DFT results

[PBEsol] GaB4AsP3Sb (P1, No. 1): volume = 14.6 Å³ per atom
[PBEsol] Ca4PtAu, (001)-oriented film, about 11 Å thick (on the ordered crystal's own axes): density of states within about 0.2 eV of the Fermi level = 0.649 states/eV per atom
[WC] Sc2HfCu(1 1 0) surface (P4/mmm, No. 123), 8.9 Å film: density of states within about 0.2 eV of the Fermi level = 1.188 states/eV per atom
[HSE06] Au2CuSn3 (C2/m, No. 12): density of states within about 0.4 eV of the Fermi level = 0.316 states/eV per atom
[LDA] Mg2PbMnO6 (R3, No. 146), Bi dopant on a Pb site, 1 in 4 (remark: doubtful): calculated widest gap near the Fermi level = 0.235 eV
[vdW-DF2] Ca2Cu3InGa4 (P-4m2, No. 115), neutral In on the Ca site, 30-atom cell: density of states within about 0.4 eV of the Fermi level = 0.422 states/eV per atom
[HISS] EuCuGa3(1 0 0) surface (I4mm, No. 107), 8.4 Å film (remark: not the ground state; doubtful: it includes the strain energy of another functional's geometry): surface energy = 1.00 J/m²
[PBEsol] LaRu2Zn2C (P4/mmm, No. 123), neutral Ru vacancy, 24-atom cell: density of states within about 0.4 eV of the Fermi level = 0.500 states/eV per atom
[r2SCAN] TiMoGe4 (C2/m, No. 12), neutral Mo vacancy, 36-atom cell: mean outward shift of the defect site's first shell of neighbours = -0.026 Å, largest shift of a host atom = 0.078 Å
[HSE06] Ba6Au3As2P (Immm, No. 71) (remark: doubtful: it includes the strain energy of another functional's geometry): energy of mixing from Ba2AuP and Ba2AuAs in the Fm-3m structure = -0.100 meV/atom
[PBEsol] Ni2Sn3(10-11) surface (R-3c, No. 167), 10.5 Å film: surface energy = 1.09 J/m²
[AM05] VCuGa2 (P4/mmm, No. 123), neutral vanadium on the Cu site, 32-atom cell: density of states within about 0.4 eV of the Fermi level = 0.516 states/eV per atom